Computed values

compound  case  method  remark  result
pristine (010) facet of Pnma NiSi (smallest lattice constant b)  surface Ni atom (bonded to 4 Si, and to As of the adsorbate; 0.1 Å above the adsorbate-free surface's top heavy atom) beside reacted AsH3 (split into AsH (on Ni and Si) and 2 × H (on Si)), surface concentration Γ = 0.89 nm⁻²  PBEsol ΔSCF on r2SCAN+rVV10 geometries  its lab check passed, but had no case like this; the thin slab distorts; the surface is metastable, as it has a lower form; its calibration, in a metal, may not carry over; other products may be lower  core-level Ni 2p3/2 binding energy (from the Fermi level, calibrated to one measured line) 853.04 eV
NiAl(110) (clean surface)  surface Ni atom (bonded to 6 Al and 4 Ni, and to Ga of the adsorbate; 0.2 Å below the adsorbate-free surface's top heavy atom; one of 2 alike) beside reacted GaMe3 (split into C2H6Ga (on Ni) and CH3 (on Al and Ni)), surface concentration Γ = 1.08 nm⁻²  RPBE ΔSCF on r2SCAN+rVV10 geometries  its lab check passed, but had no case like this; other products may be lower  core-level Ni 2p3/2 binding energy (from the Fermi level, calibrated to one measured line) 852.83 eV; core-level Ni 2p3/2 binding-energy shift (relative to the substrate's own line) -0.05 eV